DFT (PBE) gives Y2CrCoO6 (space group #187) (remark: doubtful: it includes the strain energy of another functional's geometry) an energy of formation of -2.42 eV per atom.